Calculated properties

Sc5Bi4Te (space group No. 87) by HISS -> density of states within about 0.2 eV of the Fermi energy 0.227 states/eV per atom